Crystal	Functional	Remark	Result
ZrO₂ covered by crystalline Cu₃Pt, with 7 interfacial O atoms per nm²	r²SCAN with HSE06 band edges	a learned potential made the glass; doubtful	φBp 1.962 eV
Ba₀.₆Ti₀.₄O₁.₄/4H-SiC	r²SCAN with hybrid band edges	a learned potential made the glass	valence band offset ΔEv (positive if lower in the insulator) 2.13 eV
TiGe₂(001) on top of Bi₂Se₃(0001)	r²SCAN+rVV10 with HSE06 band edges	this method failed a lab check: a barrier's change between two metals on one substrate	φBp 1.24 eV
Al₂O₃ covered by crystalline Os₃Tc, with 4.5 interfacial O atoms per nm²	r²SCAN with HSE06 band edges	a learned potential made the glass; doubtful	φBp 3.335 eV
crystalline W3Al on amorphous Al2O3 with 2 O/nm² between them	r²SCAN with HSE06 band edges	a learned potential made the glass; doubtful	φBp 4.089 eV
HfO₂ covered by Ba₃Co	r²SCAN with HSE06 band edges	a learned potential made the glass; doubtful	φBp 4.585 eV
HfO₂ covered by largely disordered Sr₃V, with 2 interfacial O atoms per nm²	r²SCAN with HSE06 band edges	a learned potential made the glass; doubtful	φBp 4.611 eV
HfSiO₄ covered by Al	r²SCAN with HSE06 band edges	a learned potential made the glass; doubtful	φBp 4.87 eV
crystalline HfTiN2 on amorphous ZrO2 with 7 O/nm² between them	r²SCAN with HSE06 band edges	a learned potential made the glass; doubtful	φBp 3.14 eV
Y₀.₆La₀.₄O₁.₅/4H-SiC	r²SCAN with hybrid band edges	a learned potential made the glass	valence band offset ΔEv (positive if lower in the insulator) 2.269 eV
amorphous Ti0.9Dy0.1O1.95 on GaN	r²SCAN with hybrid band edges	a learned potential made the glass; 4f levels left out	valence band offset ΔEv (positive if lower in the insulator) 0.794 eV
crystalline TaVC2 on amorphous HfO2 with 2 O/nm² between them	r²SCAN with HSE06 band edges	a learned potential made the glass; doubtful	φBp 3.331 eV
Al₀.₅Mg₀.₅O₁.₀₇N₀.₁₂/4H-SiC	r²SCAN with hybrid band edges	a learned potential made the glass	valence band offset ΔEv (positive if lower in the insulator) 1.885 eV
HfO₂ covered by crystalline TiWC₂, with 4.5 interfacial O atoms per nm²	r²SCAN with HSE06 band edges	a learned potential made the glass; doubtful	φBp 4.079 eV
ZrO₂ covered by crystalline Nb₃Hf	r²SCAN with HSE06 band edges	a learned potential made the glass; doubtful	φBp 4.208 eV
Ta₀.₆Zr₀.₄O₂.₃/4H-SiC	r²SCAN with hybrid band edges	a learned potential made the glass	valence band offset ΔEv (positive if lower in the insulator) 2.037 eV
PdSb on amorphous ZrO2	r²SCAN with HSE06 band edges	a learned potential made the glass; doubtful	φBp 3.08 eV
Zr₀.₉Er₀.₁O₁.₉₅/4H-SiC	r²SCAN with hybrid band edges	a learned potential made the glass; 4f levels left out	valence band offset ΔEv (positive if lower in the insulator) 2.137 eV
Al₂O₃ covered by Ta₃Ca	r²SCAN with HSE06 band edges	a learned potential made the glass; doubtful	φBp 5.107 eV
Al₂O₃ covered by crystalline MoZrN₂, with 4.5 interfacial O atoms per nm²	r²SCAN with HSE06 band edges	a learned potential made the glass; doubtful	φBp 3.394 eV
amorphous Ge0.8Al0.2O1.9 on 4H-SiC	r²SCAN with hybrid band edges	a learned potential made the glass	valence band offset ΔEv (positive if lower in the insulator) 3.31 eV
Al₂O₃ covered by largely disordered Pd₃Ca, with 7 interfacial O atoms per nm²	r²SCAN with HSE06 band edges	a learned potential made the glass; doubtful	φBp 3.362 eV
amorphous Ge2Y2O7 on 4H-SiC	r²SCAN with hybrid band edges	a learned potential made the glass	valence band offset ΔEv (positive if lower in the insulator) 2.686 eV
Al₂O₃ covered by crystalline AgHf, with 2 interfacial O atoms per nm²	r²SCAN with HSE06 band edges	a learned potential made the glass; doubtful	φBp 4.516 eV